Computed values

Task: estimate the HSE06 hybrid DFT result for Al3Au4Sn (space group Im-3m) (remark: doubtful: it includes the strain energy of another functional's geometry).
Answer: formation energy -0.05 eV/atom

Q: What does r2SCAN meta-GGA give for As4Au4CaSr3 (space group C2/m)?
A: The formation energy is -1.05 eV/atom.

Task: estimate the PET-OMat-S (machine-learned potential) result for inverse Heusler Mn2RuSn (space group F-43m).
Answer: formation energy 0.02 eV/atom

Task: estimate the PET-OMAD-S (machine-learned potential) result for C3Cd2MgN6 (space group C2/m).
Answer: formation energy -0.21 eV/atom

Task: estimate the HSE06 hybrid DFT result for CsI5STaTl (space group Imm2).
Answer: formation energy -0.98 eV/atom

Q: What does WC give for GeLiOsTa (space group F-43m)?
A: The formation energy is -0.34 eV/atom.

Task: estimate the HSE06 hybrid DFT result for Ge2LaRu2 (space group I4/mmm) (remark: doubtful: it includes the strain energy of another functional's geometry).
Answer: formation energy -0.83 eV/atom

Q: What does HSE06 hybrid DFT give for Fr2Rb6Se3Te (space group Fmm2)?
A: The formation energy is -1.11 eV/atom.

Q: What does DFT-LDA give for orthorhombic CaCl2 (space group Pnnm)?
A: The formation energy is -2.63 eV/atom.
In experiments on it, the formation enthalpy is -795.8 kJ/mol (hydrophilite, 298.15 K).

Q: What does HSE06 hybrid DFT give for Ag4EuSb2 (space group R-3m)?
A: The formation energy is -0.40 eV/atom.

Q: What does r2SCAN meta-GGA give for Ge7S5Se2 (space group R-3m)?
A: The formation energy is -0.15 eV/atom.

Task: estimate the rVV10 result for Mg2V2IBr7 (space group Cm) (remark: not the ground state).
Answer: formation energy -1.39 eV/atom